Calculated properties

- Ga3AlInBi3Sb2 in P1: r2SCAN+SOC (remark: doubtful: it includes the strain energy of another functional's geometry) Ga3Al2Bi3Sb2–Ga3In2Bi3Sb2 mixing energy (C2 endmembers as reference) 1.288 meV/atom